Calculated properties

The substitutional Co-F pair (both on Cu sites) in cubic Cu [No. 225] (108-site supercell, 2.09 Å apart, on lattice sites 2.53 Å apart, sharing 4 host neighbours) was studied in PBEsol on rescaled r2SCAN geometries (remark: the same calculation in r2SCAN missed its lab check on indium's pairs in Cu and Ag), where its binding energy (positive if they attract) equals -0.035 eV. Interstitial C paired with interstitial N in hexagonal Ru [No. 194] (96-site supercell, 2.68 Å apart, sharing 2 host neighbours, C beside 6 Ru, N beside 6 Ru) was studied in r2SCAN (remark: not checked against measurements), where its binding energy (positive if they attract) equals -0.356 eV.